DFT-r2SCAN predicts that Ti3Mn2Pt in P4/mmm has a states at the Fermi level of 0.27 per eV per atom.

DFT-r2SCAN gives HfTiCoCu in F-43m, #216 a states at the Fermi level of 0.45 per eV per atom.

DFT-r2SCAN gives La3Sc7Pt4 in C2/m, #12 a states at the Fermi level of 1.07 per eV per atom.

DFT-r2SCAN gives SrCuGa2 in Cmcm, #63 a states at the Fermi level of 0.38 per eV per atom.

DFT-r2SCAN gives Rh2SnGe in Pmmn, #59 a states at the Fermi level of 0.29 per eV per atom.

DFT-r2SCAN predicts that Mg2HfPd3 in Cmmm, #65 has a states at the Fermi level of 0.41 per eV per atom.

DFT-r2SCAN gives NiPt4Cu3 in I4/mmm a states at the Fermi level of 0.67 per eV per atom.

DFT-r2SCAN predicts that La4RhZn in F-43m, #216 has a states at the Fermi level of 0.76 per eV per atom.

DFT-r2SCAN gives L10 PdAu a states at the Fermi level of 0.48 per eV per atom.

DFT-r2SCAN gives CePtZn in Pnma a states at the Fermi level of 1.42 per eV per atom.

DFT-r2SCAN predicts that LaAuInGa in F-43m has a states at the Fermi level of 0.35 per eV per atom.

r²SCAN+rVV10 predicts that La6As2TeSe3 in C2/m, #12 has a states at the Fermi level of 0.42 per eV per atom.

DFT-r2SCAN gives ZrAuAl in P-62m, #189 a states at the Fermi level of 0.28 per eV per atom.

DFT-r2SCAN predicts that Cu2FeSe4 in Imma, #74 has a states at the Fermi level of 0.45 per eV per atom.

DFT-r2SCAN gives Nb3Ni2 in I4/mmm, #139 a states at the Fermi level of 0.85 per eV per atom.

DFT-r2SCAN gives Lu2Ni12As7 in P-6 a states at the Fermi level of 0.52 per eV per atom.